DFT results

With r2SCAN, we obtain for rhombohedral SiB4CP4 (R3m) a bulk elastic modulus of 177 GPa.